DFT results

PBE0-D3(BJ)/SMD//B3LYP-D4 predicts that HF + GeH3(GeH3) → GeH3F + GeH4 (in water) (undissociated molecules at 1 mol/L in pure water, no explicit solvent) (remark: checked against only a few measurements; the continuum hydrates HF too weakly) has a G(products) − G(reactants) at 25 °C of -13.9 kJ mol⁻¹.